At the r2SCAN meta-GGA level, an O atom (bonded to 2 In and 2 Ga; 2.46 Å from the defect) at an O vacancy holding two H (charge 0; as two H on metals; the missing O was bonded to 2 In and 1 Ga; nearest metals Ga at 1.8 Å, In at 2.3 Å, Zn at 2.8 Å, In at 2.9 Å and Zn at 3.5 Å) in a-InGaZnO4 model prepared by cooling at 270 K/ps (remark: not checked against measurements; a learned potential made the glass; includes a lasting rearrangement of the glass; with the core hole its sign may differ) shows an initial-state O 1s core-level binding energy shift relative to the O average in the defect-free film of 0.33 eV and an O 1s binding energy shift in the initial-state approximation, relative to the same atom without the defect of -0.12 eV.